| Crystal | System | Method | Alloy formation energy referenced to the corresponding HfZrSe$_2$Te$_2$ and HfZrS$_2$Te$_2$ sheets [meV/atom] |
|---|---|---|---|
| HfZrSeSTe2 | sheet | r2SCAN meta-GGA | 1.615 |